First-principles data

With HSE06 ΔSCF, we obtain for a Si atom (bonded to 3 Si at 2.34 to 2.39 Å and 1 P at 2.35 Å; bonded to the added P; 2.4 Å into the Si from the interface) at P on Si's site with added H (charge +2; 2.7 Å into the Si from the interface) in a stack of SiO2 film on the Si(001) substrate (remark: atoms' shifts narrowly missed their lab check; one small model of the interface; the frozen core made Si's shifts 12% too large in test molecules) a ΔEB(Si 2p) referenced to the mean EB inside the Si without the defect of 1.30 eV.